[r2SCAN+U+rVV10] CsNaWBr6 [P-31c]: energy of formation = -1.2 eV/atom
[r2SCAN meta-GGA] beta-BaMo2TeO9: electrons per atom (filled shells, Te 5p) = 1.8, band centre from the valence band top (filled shells, Te 5p) = -3.73 eV, electrons per atom (filled shells, O 2p) = 4.8, band centre from the valence band top (filled shells, O 2p) = -2.25 eV